Computed values

(100)-oriented Zn₃O₂S surface (No. 44), 7.0 Å film by MACE-MPA-0 (machine-learned potential) → γ_surf 0.5 J/m2
(100)-oriented BaCdSbF surface (No. 129), 4.6 Å film by PBEsol → E_vac − E_VBM 3.6 eV